DFT results

Task: estimate the vdW-DF3-opt2 result for Ti2Co2Ag in P4/mbm.
Answer: atomic volume 13.6 Å³ per atom

Task: estimate the hybrid DFT (HSE06) result for Au8Zn2Al in C2/m ((100) in-plane biaxial strain of -3%).
Answer: atomic volume 16.6 Å³ per atom

Q: What does MACE-MPA-0 (machine-learned potential) give for Mn2Ag2AsS6 in C2/c?
A: The atomic volume is 20.0 Å³ per atom.

Q: What does r2SCAN+rVV10 give for SnPSe in Pnna (-3% biaxial strain in the (001) plane)?
A: The atomic volume is 27.0 Å³ per atom.

Q: What does PET-OMat-S (machine-learned potential) give for MgMn5Se6 in P-62m?
A: The atomic volume is 24.4 Å³ per atom.

Task: estimate the r2SCAN+rVV10 result for TiV2SSe5 in P3m1.
Answer: atomic volume 20.6 Å³ per atom

Task: estimate the r2SCAN+SOC result for NaAu3ZrTe4 in P-42m.
Answer: atomic volume 30.4 Å³ per atom

Task: estimate the DFT (PBEsol) result for RuNi3Cu3Al in R3m.
Answer: atomic volume 11.6 Å³ per atom

Q: What does MACE-MPA-0 (machine-learned potential) give for YTi2Co2 in I4/mmm?
A: The atomic volume is 17.2 Å³ per atom.

Q: What does DFT (PBEsol) give for PbAg2GeO4 in I222?
A: The atomic volume is 14.5 Å³ per atom.

Q: What does DFT (PBEsol) give for CaIrCoSi2 in F222 (I-4m2 ordering)?
A: The atomic volume is 15.6 Å³ per atom.

Q: What does DFT (r2SCAN) give for Zr4AlN5 in R-3m?
A: The atomic volume is 11.4 Å³ per atom.

Q: What does DFT (PBEsol) give for ordered In0.375Ga0.625Sb0.625As0.375 in Pmm2 ((100) in-plane biaxial strain of +1%)?
A: The atomic volume is 28.8 Å³ per atom.

Q: What does PET-OMat-S (machine-learned potential) give for Mg3YLu2Ir2Au in Amm2?
A: The atomic volume is 20.7 Å³ per atom.

Task: estimate the DFT (PBEsol) result for Sc4SnSe3 in Cmmm (-0.75% biaxial strain in the (010) plane).
Answer: atomic volume 20.6 Å³ per atom

Q: What does r2SCAN+rVV10 give for HgBe7S5Se3 in P3m1?
A: The atomic volume is 16.6 Å³ per atom.

Q: What does rev-vdW-DF2 give for Sn2ZrSe5Te in P3m1?
A: The atomic volume is 26.9 Å³ per atom.

Task: estimate the LAK result for ordered Sr0.5Ca0.5CrO4 in I-4m2.
Answer: atomic volume 14.8 Å³ per atom

Q: What does hybrid DFT (HSE06) give for Rb2Cu2STe in Amm2 (-3% uniaxial strain along [010])?
A: The atomic volume is 34.7 Å³ per atom.

Q: What does r2SCAN+D3(BJ) give for Y3RhAgPdGa3 in P-6?
A: The atomic volume is 19.5 Å³ per atom.

Q: What does SevenNet-l3i5 (machine-learned potential) give for Ba4Hf3Se10 in I4/mmm?
A: The atomic volume is 30.0 Å³ per atom.

Q: What does DFT (PBEsol) give for Ba2PtO2F2 in I4/mmm?
A: The atomic volume is 16.9 Å³ per atom.

Q: What does rVV10 give for Ni2Te in Cmcm?
A: The atomic volume is 18.2 Å³ per atom.

Q: What does SG4 give for BaHgPb in P63/mmc?
A: The atomic volume is 33.4 Å³ per atom.

Q: What does DFT (r2SCAN) give for TaMoN2 in P-6m2?
A: The atomic volume is 10.4 Å³ per atom.

Task: estimate the DFT (r2SCAN) result for AgPt3Cu2Al3 in Pmm2.
Answer: atomic volume 16.6 Å³ per atom

Q: What does hybrid DFT (HSE06) give for NaLa2TlS4 in P2/m?
A: The atomic volume is 27.9 Å³ per atom.

Task: estimate the TM result for Ba2FePbO6 in Fm-3m (at 12 GPa) (remark: not the ground state).
Answer: atomic volume 13.0 Å³ per atom

Q: What does DFT (PBEsol) give for TaAsTe in P4/nmm?
A: The atomic volume is 21.6 Å³ per atom.

Task: estimate the DFT (PBEsol) result for Ti4ZrC4 in I4/m.
Answer: atomic volume 11.7 Å³ per atom

Task: estimate the optPBE-vdW result for NbV3Se6Te2 in P3m1.
Answer: atomic volume 23.2 Å³ per atom

Q: What does DFT (r2SCAN) give for lithium niobate-type zinc metagermanate?
A: The atomic volume is 9.5 Å³ per atom.